Within Vashishta (force field), SiO2 (P6_222) (biaxial ε_∥ = -3%, (10-10) plane) is found to have a lowest optical phonon frequency at Γ (imaginary shown as negative) of -125.0 1/cm.